Simulation summary

Task: estimate the MACE-MPA-0 (machine-learned potential) result for Fe<sub>2</sub>PtNi<sub>6</sub> (C2/m, no. 12).
Answer: arithmetic mean of the Voigt and Reuss shear moduli 94.48 GPa, isotropic Young's modulus in the Voigt–Reuss–Hill (VRH) scheme 246.3 GPa, Hill-averaged Poisson ratio 0.303, longitudinal sound speed in the polycrystalline material 5.694 km s⁻¹, polycrystalline shear wave velocity 3.024 km s⁻¹ and Debye characteristic temperature from elastic data 442.3 K